Ta2ZrN (P4/nmm, no. 129) by r2SCAN, from the optical spectrum -> plasma energy of the free electrons 4.65 eV